Within r2SCAN meta-GGA, regular O atom near the a-Al<sub>2</sub>O<sub>3</sub>/a-InGa<sub>3</sub>Zn<sub>2</sub>O<sub>8</sub> interface (0.8 Å into the amorphous InGa3Zn2O8 from interface 2, total charge +1, reaction: O-H → H on another O, sought towards the channel's middle) (remark: one path at one site in one model; an end point may not be fully relaxed; a higher saddle may be missing; the path dips below its start; the reactants have a lower arrangement; only H's modes are counted; not checked against measurements) is found to have a ZPE correction to the forward barrier (H) of -0.001 eV, a zero-point energy correction to the forward activation energy, with deuterium of -0.001 eV, a zero-point shift of the backward barrier, protium of -0.036 eV, a ΔZPE of the reverse barrier with deuterium of -0.026 eV, a zero-point energy correction to the reaction energy, with hydrogen of 0.035 eV and a zero-point vibrational energy (ZPVE) correction to the energy of reaction, deuterium case of 0.025 eV.
oxygen vacancy (V_O) close to the interface between amorphous Al<sub>2</sub>O<sub>3</sub> and amorphous In<sub>3</sub>GaZn<sub>2</sub>O<sub>8</sub> (5.2 Å into the amorphous Al2O3 from interface 1, total charge +2, reaction: H in the O vacancy + H on a nearby anion → the vacancy + H2) was studied in r2SCAN meta-GGA (remark: one path at one site in one model; may include a change elsewhere in the stack; only H's modes are counted; not checked against measurements), where its ZPE correction to the forward barrier (H) equals -0.134 eV, its zero-point energy correction to the forward activation energy, with deuterium equals -0.095 eV, its zero-point shift of the backward barrier, protium equals -0.019 eV, its ΔZPE of the reverse barrier with deuterium equals -0.014 eV, its zero-point energy correction to the reaction energy, with hydrogen equals -0.114 eV and its zero-point vibrational energy (ZPVE) correction to the energy of reaction, deuterium case equals -0.081 eV.
a Si dangling bond back-bonded to three O atoms near the SiO<sub>2</sub>/Si(001) interface (3.1 Å into the amorphous SiO2 from interface 1, total charge 0, reaction: Si• + H2 → Si-H + H) was studied in r2SCAN meta-GGA (remark: one path at one site in one model; an end point may not be fully relaxed; the products have a lower arrangement; only H's modes are counted; the same calculation in HSE06 missed its lab check), where its ZPE correction to the forward barrier (H) equals -0.103 eV, its zero-point energy correction to the forward activation energy, with deuterium equals -0.073 eV, its zero-point shift of the backward barrier, protium equals -0.062 eV, its ΔZPE of the reverse barrier with deuterium equals -0.044 eV, its zero-point energy correction to the reaction energy, with hydrogen equals -0.041 eV and its zero-point vibrational energy (ZPVE) correction to the energy of reaction, deuterium case equals -0.029 eV.
Within r2SCAN meta-GGA, HfO<sub>2</sub>/Si(001) interface with a nearby oxygen vacancy (0.3 Å into the amorphous HfO2 from interface 1, the upper (001) face of Si against HfO2, total charge +1, reaction: H in the O vacancy → the vacancy + H on a nearby anion) (remark: one path at one site in one model; only H's modes are counted; not checked against measurements) is found to have a ZPE correction to the forward barrier (H) of -0.084 eV, a zero-point energy correction to the forward activation energy, with deuterium of -0.060 eV, a zero-point shift of the backward barrier, protium of -0.180 eV, a ΔZPE of the reverse barrier with deuterium of -0.127 eV, a zero-point energy correction to the reaction energy, with hydrogen of 0.095 eV and a zero-point vibrational energy (ZPVE) correction to the energy of reaction, deuterium case of 0.067 eV.
Within r2SCAN meta-GGA, an O vacancy near the interface of m-HfO<sub>2</sub>(001) on a-SiO<sub>2</sub> (5.9 Å into the monoclinic HfO2 from interface 1, total charge 0, reaction: among the atoms of the O vacancy + H2, a step that breaks Hf-H, Hf-H and Hf-H and forms Hf-H and Hf-H) (remark: one path at one site in one model; a more direct path may be much lower; only H's modes are counted, with one too many at the saddle; not checked against measurements) is found to have a ZPE correction to the forward barrier (H) of -0.057 eV, a zero-point energy correction to the forward activation energy, with deuterium of -0.040 eV, a zero-point shift of the backward barrier, protium of -0.058 eV, a ΔZPE of the reverse barrier with deuterium of -0.041 eV, a zero-point energy correction to the reaction energy, with hydrogen of 0.001 eV and a zero-point vibrational energy (ZPVE) correction to the energy of reaction, deuterium case of 0.001 eV.
Within r2SCAN meta-GGA, a near-interface N-Si2 dangling bond in the Si<sub>2</sub>N<sub>2</sub>O/Si(001) system (4.6 Å into the amorphous Si2N2O from interface 1, total charge +1, reaction: N-H + H on an anion → bare N + H2) (remark: one path at one site in one model; only H's modes are counted; not checked against measurements) is found to have a ZPE correction to the forward barrier (H) of -0.269 eV, a zero-point energy correction to the forward activation energy, with deuterium of -0.190 eV, a zero-point shift of the backward barrier, protium of -0.088 eV, a ΔZPE of the reverse barrier with deuterium of -0.062 eV, a zero-point energy correction to the reaction energy, with hydrogen of -0.181 eV and a zero-point vibrational energy (ZPVE) correction to the energy of reaction, deuterium case of -0.128 eV.
an O vacancy near the interface of Al2O3 on Ge(001) (0.4 Å into the amorphous Al2O3 from interface 1, the upper (001) face of Ge against Al2O3, total charge +1, reaction: H in the O vacancy → the vacancy + H on a nearby anion) was studied in r2SCAN meta-GGA (remark: one path at one site in one model; an end point may not be fully relaxed; may include a change elsewhere in the stack; the products have a lower arrangement; only H's modes are counted, with one too many at the saddle; not checked against measurements), where its ZPE correction to the forward barrier (H) equals 0.090 eV, its zero-point energy correction to the forward activation energy, with deuterium equals 0.064 eV, its zero-point shift of the backward barrier, protium equals -0.006 eV, its ΔZPE of the reverse barrier with deuterium equals -0.004 eV, its zero-point energy correction to the reaction energy, with hydrogen equals 0.096 eV and its zero-point vibrational energy (ZPVE) correction to the energy of reaction, deuterium case equals 0.068 eV.
an N dangling bond bonded to two Si, close to the interface of Si<sub>3</sub>N<sub>4</sub> on polar Al<sub>0.25</sub>Ga<sub>0.75</sub>N faces (5.2 Å into the amorphous Si3N4 from interface 1, the metal face, (0001), of Al0.25Ga0.75N against Si3N4, total charge +1, reaction: N-H + H on an anion → bare N + H2) was studied in r2SCAN meta-GGA (remark: one path at one site in one model; the bonds that change differ from those named; a lower spin state wasn't relaxed; only H's modes are counted; not checked against measurements), where its ZPE correction to the forward barrier (H) equals -0.322 eV, its zero-point energy correction to the forward activation energy, with deuterium equals -0.228 eV, its zero-point shift of the backward barrier, protium equals -0.062 eV, its ΔZPE of the reverse barrier with deuterium equals -0.044 eV, its zero-point energy correction to the reaction energy, with hydrogen equals -0.261 eV and its zero-point vibrational energy (ZPVE) correction to the energy of reaction, deuterium case equals -0.184 eV.
a near-interface dangling-bond defect on a Si atom bonded to three C atoms, in SiO<sub>2</sub> on the polar (0001)/(000-1) surfaces of 4H-SiC (0.8 Å into the 4H-SiC from interface 1, the Si face, (0001), of 4H-SiC against SiO2, total charge 0, reaction: Si-H → H in one of that atom's back bonds) was studied in r2SCAN meta-GGA (remark: one path at one site in one model; only H's modes are counted; the same calculation in HSE06 missed its lab check), where its ZPE correction to the forward barrier (H) equals -0.069 eV, its zero-point energy correction to the forward activation energy, with deuterium equals -0.049 eV, its zero-point shift of the backward barrier, protium equals -0.081 eV, its ΔZPE of the reverse barrier with deuterium equals -0.057 eV, its zero-point energy correction to the reaction energy, with hydrogen equals 0.011 eV and its zero-point vibrational energy (ZPVE) correction to the energy of reaction, deuterium case equals 0.008 eV.
Within r2SCAN meta-GGA, a regular O atom near the interface of amorphous Al2O3 on β-Ga2O3(-201) (3.4 Å into the amorphous Al2O3 from interface 2, total charge +1, reaction: O-H → H on another O, sought towards the channel's middle) (remark: one path at one site in one model; the products have a lower arrangement; only H's modes are counted; not checked against measurements) is found to have a ZPE correction to the forward barrier (H) of -0.147 eV, a zero-point energy correction to the forward activation energy, with deuterium of -0.104 eV, a zero-point shift of the backward barrier, protium of -0.149 eV, a ΔZPE of the reverse barrier with deuterium of -0.105 eV, a zero-point energy correction to the reaction energy, with hydrogen of 0.002 eV and a zero-point vibrational energy (ZPVE) correction to the energy of reaction, deuterium case of 0.001 eV.
Within r2SCAN meta-GGA, an N DB with three Ga back bonds near the SiO<sub>2</sub>/GaN interfaces on the polar faces (0.9 Å into the GaN from interface 2, the N face, (000-1), of GaN against SiO2, total charge 0, reaction: N• + H2 → N-H + H) (remark: one path at one site in one model; a higher saddle may be missing; only H's modes are counted; not checked against measurements) is found to have a ZPE correction to the forward barrier (H) of 0.070 eV, a zero-point energy correction to the forward activation energy, with deuterium of 0.049 eV, a zero-point shift of the backward barrier, protium of 0.050 eV, a ΔZPE of the reverse barrier with deuterium of 0.035 eV, a zero-point energy correction to the reaction energy, with hydrogen of 0.020 eV and a zero-point vibrational energy (ZPVE) correction to the energy of reaction, deuterium case of 0.014 eV.
a Si dangling bond (two O neighbors and one Si neighbor) near the interface between SiO<sub>2</sub> and Si<sub>0.75</sub>Ge<sub>0.25</sub>(110) pseudomorphically strained to Si (1.4 Å into the amorphous SiO2 from interface 1, total charge +1, reaction: Si-H + H in a bond of the channel → bare Si + H2) was studied in r2SCAN meta-GGA (remark: one path at one site in one model; only H's modes are counted; the same calculation in HSE06 missed its lab check), where its ZPE correction to the forward barrier (H) equals -0.135 eV, its zero-point energy correction to the forward activation energy, with deuterium equals -0.096 eV, its zero-point shift of the backward barrier, protium equals -0.092 eV, its ΔZPE of the reverse barrier with deuterium equals -0.065 eV, its zero-point energy correction to the reaction energy, with hydrogen equals -0.043 eV and its zero-point vibrational energy (ZPVE) correction to the energy of reaction, deuterium case equals -0.030 eV.
Within r2SCAN meta-GGA, an O vacancy near the interface between amorphous Al<sub>2</sub>O<sub>3</sub> and bixbyite In<sub>2</sub>O<sub>3</sub>(001), Al<sub>2</sub>O<sub>3</sub> on top (0.0 Å into the amorphous Al2O3 from interface 2, total charge +1, reaction: H in the O vacancy → the vacancy + H on a nearby anion) (remark: one path at one site in one model; the products have a lower arrangement; only H's modes are counted; not checked against measurements) is found to have a ZPE correction to the forward barrier (H) of -0.026 eV, a zero-point energy correction to the forward activation energy, with deuterium of -0.018 eV, a zero-point shift of the backward barrier, protium of -0.183 eV, a ΔZPE of the reverse barrier with deuterium of -0.129 eV, a zero-point energy correction to the reaction energy, with hydrogen of 0.157 eV and a zero-point vibrational energy (ZPVE) correction to the energy of reaction, deuterium case of 0.111 eV.
oxygen vacancy (V_O) close to the interface between amorphous SiO<sub>2</sub> and amorphous InGaZnO<sub>4</sub> (6.3 Å into the amorphous InGaZnO4 from interface 2, total charge +1, reaction: H in the O vacancy → the vacancy + H on a nearby anion) was studied in r2SCAN meta-GGA (remark: one path at one site in one model; only H's modes are counted; not checked against measurements), where its ZPE correction to the forward barrier (H) equals -0.058 eV, its zero-point energy correction to the forward activation energy, with deuterium equals -0.041 eV, its zero-point shift of the backward barrier, protium equals -0.184 eV, its ΔZPE of the reverse barrier with deuterium equals -0.130 eV, its zero-point energy correction to the reaction energy, with hydrogen equals 0.126 eV and its zero-point vibrational energy (ZPVE) correction to the energy of reaction, deuterium case equals 0.089 eV.
an As dangling bond backed by one As atom, one Ga atom and one In atom near the Al<sub>2</sub>O<sub>3</sub> interface with the As-terminated (001) face of In<sub>0.5</sub>Ga<sub>0.5</sub>As (1.4 Å into the In0.5Ga0.5As from interface 2, the lower As-terminated (001) face of In0.5Ga0.5As against Al2O3, total charge 0, reaction: As-H → bare As + H on a nearby anion) was studied in r2SCAN meta-GGA (remark: one path at one site in one model; only H's modes are counted; not checked against measurements), where its ZPE correction to the forward barrier (H) equals -0.070 eV, its zero-point energy correction to the forward activation energy, with deuterium equals -0.050 eV, its zero-point shift of the backward barrier, protium equals -0.137 eV, its ΔZPE of the reverse barrier with deuterium equals -0.097 eV, its zero-point energy correction to the reaction energy, with hydrogen equals 0.067 eV and its zero-point vibrational energy (ZPVE) correction to the energy of reaction, deuterium case equals 0.047 eV.
Within r2SCAN meta-GGA, regular O atom near the a-HfO<sub>2</sub>/a-InGaZn<sub>4</sub>O<sub>7</sub> interface (0.1 Å into the amorphous InGaZn4O7 from interface 2, total charge +1, reaction: O-H → H on another O, sought towards the channel's middle) (remark: one path at one site in one model; only H's modes are counted, with one too many at the saddle; not checked against measurements) is found to have a ZPE correction to the forward barrier (H) of -0.087 eV, a zero-point energy correction to the forward activation energy, with deuterium of -0.062 eV, a zero-point shift of the backward barrier, protium of -0.114 eV, a ΔZPE of the reverse barrier with deuterium of -0.081 eV, a zero-point energy correction to the reaction energy, with hydrogen of 0.027 eV and a zero-point vibrational energy (ZPVE) correction to the energy of reaction, deuterium case of 0.019 eV.
the •Si≡N3 defect near the interface of Si<sub>3</sub>N<sub>4</sub> on polar-face GaN (5.1 Å into the amorphous Si3N4 from interface 2, the N face, (000-1), of GaN against Si3N4, total charge 0, reaction: among the atoms of Si-H + NH3, a step that breaks Si-H, Si-H and N-H and forms Si-H, Si-H and H-N) was studied in r2SCAN meta-GGA (remark: one path at one site in one model; a more direct path may be much lower; only H's modes are counted, with one too many at the saddle; not checked against measurements), where its ZPE correction to the forward barrier (H) equals -0.088 eV, its zero-point energy correction to the forward activation energy, with deuterium equals -0.062 eV, its zero-point shift of the backward barrier, protium equals -0.088 eV, its ΔZPE of the reverse barrier with deuterium equals -0.062 eV, its zero-point energy correction to the reaction energy, with hydrogen equals 0.000 eV and its zero-point vibrational energy (ZPVE) correction to the energy of reaction, deuterium case equals 0.000 eV.
Within r2SCAN meta-GGA, oxygen vacancy (V_O) close to the interface between amorphous Al<sub>2</sub>O<sub>3</sub> and amorphous InGaZnO<sub>4</sub> (0.2 Å into the amorphous InGaZnO4 from interface 1, total charge +2, reaction: H in the O vacancy + H on a nearby anion → the vacancy + H2) (remark: one path at one site in one model; only H's modes are counted; not checked against measurements) is found to have a ZPE correction to the forward barrier (H) of -0.134 eV, a zero-point energy correction to the forward activation energy, with deuterium of -0.095 eV, a zero-point shift of the backward barrier, protium of -0.014 eV, a ΔZPE of the reverse barrier with deuterium of -0.010 eV, a zero-point energy correction to the reaction energy, with hydrogen of -0.119 eV and a zero-point vibrational energy (ZPVE) correction to the energy of reaction, deuterium case of -0.084 eV.
a regular O atom near the interface of amorphous HfO2 on amorphous In3GaZn2O8 (2.0 Å into the amorphous HfO2 from interface 1, total charge +1, reaction: O-H → H on another O, sought towards the channel's middle) was studied in r2SCAN meta-GGA (remark: one path at one site in one model; the end differs between HSE06 and r2SCAN; only H's modes are counted, with one too many at the saddle; not checked against measurements), where its ZPE correction to the forward barrier (H) equals -0.005 eV, its zero-point energy correction to the forward activation energy, with deuterium equals -0.003 eV, its zero-point shift of the backward barrier, protium equals -0.011 eV, its ΔZPE of the reverse barrier with deuterium equals -0.008 eV, its zero-point energy correction to the reaction energy, with hydrogen equals 0.006 eV and its zero-point vibrational energy (ZPVE) correction to the energy of reaction, deuterium case equals 0.004 eV.
Si_2O≡Si dangling bond near the Si(001)/Al<sub>2</sub>O<sub>3</sub> interface (0.6 Å into the Si from interface 2, the lower (001) face of Si against Al2O3, total charge +1, reaction: Si-H + H in a bond of the channel → bare Si + H2) was studied in r2SCAN meta-GGA (remark: one path at one site in one model; only H's modes are counted; the same calculation in HSE06 missed its lab check), where its ZPE correction to the forward barrier (H) equals -0.082 eV, its zero-point energy correction to the forward activation energy, with deuterium equals -0.058 eV, its zero-point shift of the backward barrier, protium equals -0.010 eV, its ΔZPE of the reverse barrier with deuterium equals -0.007 eV, its zero-point energy correction to the reaction energy, with hydrogen equals -0.071 eV and its zero-point vibrational energy (ZPVE) correction to the energy of reaction, deuterium case equals -0.050 eV.
Within r2SCAN meta-GGA, a regular Al-O bond near the interface of Al2O3 on Ga-terminated GaAs(001) (1.2 Å into the amorphous Al2O3 from interface 1, the upper cation-terminated (001) face of GaAs against Al2O3, total charge 0, reaction: Al-O + H2O → Al-OH + H-O) (remark: one path at one site in one model; only H's modes are counted; not checked against measurements) is found to have a ZPE correction to the forward barrier (H) of -0.148 eV, a zero-point energy correction to the forward activation energy, with deuterium of -0.105 eV, a zero-point shift of the backward barrier, protium of -0.135 eV, a ΔZPE of the reverse barrier with deuterium of -0.095 eV, a zero-point energy correction to the reaction energy, with hydrogen of -0.013 eV and a zero-point vibrational energy (ZPVE) correction to the energy of reaction, deuterium case of -0.009 eV.
Within r2SCAN meta-GGA, ordinary Zn–O bond in the vicinity of the interface of amorphous Al<sub>2</sub>O<sub>3</sub> on amorphous InGaZn<sub>4</sub>O<sub>7</sub> (0.2 Å into the amorphous Al2O3 from interface 1, total charge 0, reaction: among the atoms of Zn-O + HF, a step that breaks Zn-O, O-H, O-Al, Al-O, Al-O, Al-O, Al-O and F-H and forms Ga-O, O-Al, O-Al, O-Al, Al-O, Al-F, Al-O, Al-O, Al-O, Al-F, Al-O and O-H) (remark: one path at one site in one model; a more direct path may be much lower; an end point may not be fully relaxed; more than one step, with one saddle converged; the path dips below its start; the products have a lower arrangement; only H's modes are counted; not checked against measurements) is found to have a ZPE correction to the forward barrier (H) of 0.056 eV, a zero-point energy correction to the forward activation energy, with deuterium of 0.039 eV, a zero-point shift of the backward barrier, protium of -0.031 eV, a ΔZPE of the reverse barrier with deuterium of -0.022 eV, a zero-point energy correction to the reaction energy, with hydrogen of 0.087 eV and a zero-point vibrational energy (ZPVE) correction to the energy of reaction, deuterium case of 0.062 eV.
Within r2SCAN meta-GGA, oxygen vacancy (V_O) close to the interface between amorphous HfO<sub>2</sub> and amorphous In<sub>2</sub>O<sub>3</sub> (1.6 Å into the amorphous In2O3 from interface 2, total charge 0, reaction: the O vacancy + H2 → 2 H on its cations) (remark: one path at one site in one model; may include a change elsewhere in the stack; only H's modes are counted; not checked against measurements) is found to have a ZPE correction to the forward barrier (H) of -0.161 eV, a zero-point energy correction to the forward activation energy, with deuterium of -0.114 eV, a zero-point shift of the backward barrier, protium of -0.094 eV, a ΔZPE of the reverse barrier with deuterium of -0.067 eV, a zero-point energy correction to the reaction energy, with hydrogen of -0.067 eV and a zero-point vibrational energy (ZPVE) correction to the energy of reaction, deuterium case of -0.047 eV.
Within r2SCAN meta-GGA, a threefold-coordinated Ge with two Si and one Ge neighbours and an unpaired dangling bond, near SiO<sub>2</sub> on relaxed Si<sub>0.25</sub>Ge<sub>0.75</sub>(001) (1.4 Å into the Si0.25Ge0.75 from interface 1, total charge 0, reaction: Ge• + H2 → Ge-H + H) (remark: one path at one site in one model; the released atom ends up bonded, not free; only H's modes are counted; the same calculation in HSE06 missed its lab check) is found to have a ZPE correction to the forward barrier (H) of -0.148 eV, a zero-point energy correction to the forward activation energy, with deuterium of -0.105 eV, a zero-point shift of the backward barrier, protium of -0.187 eV, a ΔZPE of the reverse barrier with deuterium of -0.132 eV, a zero-point energy correction to the reaction energy, with hydrogen of 0.039 eV and a zero-point vibrational energy (ZPVE) correction to the energy of reaction, deuterium case of 0.027 eV.